DFT results

r²SCAN+D3(BJ)-ATM predicts that a two-dimensional (2D) nanosheet of In5Ga3Te4Se4 (space group Cm, No. 8) (layer count 2) has a calculated band-gap energy of 1.0 eV.
TASK predicts that Au2In2SnBi (space group R3m) has an average DOS within approximately ±0.4 eV of the Fermi level of 0.334 states/eV per atom.